Simulation summary

We ran DFT-r2SCAN on Ni replacing Al (NiAl) in GaAl3P4 [P-43m] (ordered alloy) and found that its d_min(Ni–P), q = 0 is 2.27 Å, its magnitude of the Ni displacement from its lattice site for defect charge 0 is 0.01 Å, its d_min(Ni–P), q = -1 is 2.26 Å, its magnitude of the Ni displacement from its lattice site for defect charge -1 is 0.13 Å, its d_min(Ni–P), q = -2 is 2.24 Å and its magnitude of the Ni displacement from its lattice site for defect charge -2 is 0.01 Å.